Calculated properties

ScAlN2 (No. 12) by DFT-r2SCAN => cell volume per atom 9.9 Å³ per atom
Na3MnH6 (No. 148) by DFT-r2SCAN => cell volume per atom 10.6 Å³ per atom
YCuPb5 (No. 123) by vdW-DF-C09 => cell volume per atom 27.0 Å³ per atom
Ti2WAl3 (Cmmm) by DFT-HSE06 => cell volume per atom 15.6 Å³ per atom